DFT results

Compound & Space group & Method & Result \\
\hline
ordered Mg0.5Zn0.5Te & Cm & r²SCAN+rVV10 & avg. on-site spring constant k of Mg 87 N/m; avg. on-site spring constant k of Zn 78 N/m; avg. on-site spring constant k of Te 107 N/m \\
Ga1 Rh1 Ru1 Ti1 & F-43m & r2SCAN & avg. on-site spring constant k of Ti 183 N/m; avg. on-site spring constant k of Ru 225 N/m; avg. on-site spring constant k of Rh 206 N/m; avg. on-site spring constant k of Ga 158 N/m \\
In1 S3 Sc1 & P2_1/m & r²SCAN+rVV10 & avg. on-site spring constant k of Sc 130 N/m; avg. on-site spring constant k of In 160 N/m; avg. on-site spring constant k of S 123 N/m \\
Cu1 Ge1 O3 & P2_1/c & r2SCAN & avg. on-site spring constant k of Cu 221 N/m; avg. on-site spring constant k of Ge 446 N/m; avg. on-site spring constant k of O 260 N/m \\
As1 Be1 P1 Sn1 & Cc & r2SCAN & avg. on-site spring constant k of Be 123 N/m; avg. on-site spring constant k of Sn 188 N/m; avg. on-site spring constant k of As 167 N/m; avg. on-site spring constant k of P 178 N/m \\
As4 Hf2 Ni4 Zr1 & Pm & r2SCAN & avg. on-site spring constant k of Hf 176 N/m; avg. on-site spring constant k of Zr 201 N/m; avg. on-site spring constant k of Ni 110 N/m; avg. on-site spring constant k of As 188 N/m \\
O2 Pd1 & R-3m & r²SCAN+rVV10 & avg. on-site spring constant k of Pd 597 N/m; avg. on-site spring constant k of O 250 N/m \\
Fe3 H6 Na1 O14 S2 & C2 & r²SCAN+U & avg. on-site spring constant k of Na 15 N/m; avg. on-site spring constant k of Fe 273 N/m; avg. on-site spring constant k of H 263 N/m; avg. on-site spring constant k of S 1211 N/m; avg. on-site spring constant k of O 374 N/m \\